gaseous 4-MeOC6H4NH2, name: 4-methoxyaniline
functional: r²SCAN-D4//ωB97X-D3(BJ)
remark: this method's mean absolute error is over its lab check's limit
ionisation energy (vertical): 7.15 eV

gaseous HfF2, name: hafnium difluoride
functional: r²SCAN-D4//ωB97X-D3(BJ)
remark: not checked against measurements; the spin-orbit correction may lower a closed shell slightly too much
ionisation energy (vertical): 7.84 eV
IP_ad: 7.48 eV
electron affinity (vertical): 0.82 eV
AEA: 0.85 eV